DFT results

Crystal	Functional	Remark	Transition-state energy relative to the adsorbed reactant [eV]	TS energy vs. gas-phase reactant [eV]
cleavage of bromine from surface-bound SiBr<sub>3</sub>CH<sub>3</sub>, with SiBr<sub>2</sub>CH<sub>3</sub> and Br both staying adsorbed, on tetragonal MoSi<sub>2</sub>(112) terminated by silicon	r²SCAN+rVV10//rev-vdW-DF2	the same calculation in rev-vdW-DF2 missed its lab check	0.71	0.15